Computed values

Q: What does DFT-r2SCAN give for ordered AlP0.375As0.625 (space group #3)?
A: The mean distance d_avg of the 4 nearest atoms from the Al site is 2.425 Å.

Q: What does DFT-PBEsol give for Hg2S3SeZn2 (space group #156)?
A: The ΔHf is -0.44 eV per atom.

Q: What does PET-OMat-S (machine-learned potential) give for Al2InN6Sc3 (space group #5) (-2% uniaxial strain along [001])?
A: The strain-induced change in total energy is 4.693 meV per atom and the axial stress under uniaxial loading (tensile positive) is -7.151 GPa.

Task: estimate the DFT (LDA) result for wurtzite CdS (+4.5% shear strain between [11-20] and [0001]).
Answer: conduction-band effective mass 0.11 m_e
Experimentally, unstrained CdS (P63mc) has an electron mass of 0.2 m_e (300 K).

Q: What does PBE+D3(BJ) give for ordered Ge0.5Si0.5O2 (space group #4)?
A: The conduction-band effective mass is 0.59 m_e.

Task: estimate the r2SCAN+rVV10 result for CuGe2SrZn (space group #119) (+0.75% biaxial strain in the (001) plane).
Answer: DOS within ~0.2 eV of EF 0.220 states/eV per atom

Task: estimate the DFT-PBE result for AuGaO2 (space group #156) (on the lattice of AuAlO2) (remark: doubtful).
Answer: DOS within ~0.2 eV of EF 0.256 states/eV per atom

Task: estimate the DFT-PBEsol result for GaYO3 (space group P3m1).
Answer: Hill-averaged shear modulus GH 43.34 GPa, VRH Young's modulus 113.3 GPa, C11 248.9 GPa, C12 123.2 GPa and C13 66.31 GPa